Within GFN1-xTB (tight binding), 3R-MoSSe (+1% biaxial strain in the (0001) plane) (remark: doubtful: it relaxed to a cell whose proportions differ from the given one's by over 8%) is found to have an electron effective mass of 0.86 m0.